DFT results

With harmonic transition-state theory on optB88-vdW//rev-vdW-DF2, we obtain for *Mo(N(CH3)2)2 → *Mo(N(CH3)2) + *N(CH3)2 over Mo(321) (remark: the same calculation in rev-vdW-DF2 missed its lab check on barriers) a 200 °C forward rate constant, log10(k/s⁻¹) of 8.6, a 300 °C forward rate constant, log10(k/s⁻¹) of 9.3, a 400 °C forward rate constant, log10(k/s⁻¹) of 9.8 and a log10 of the reverse rate constant in s⁻¹ at 300 °C, per site at unit coverages of 5.4.

Calculations on gaseous W(CO)3(PH3)⁺ (doublet, cation of: tricarbonyl(phosphine)tungsten) with r2SCAN-D4//ωB97X-D3(BJ) yield a quartet–doublet electronic energy gap (EQ − ED) of 0.52 eV.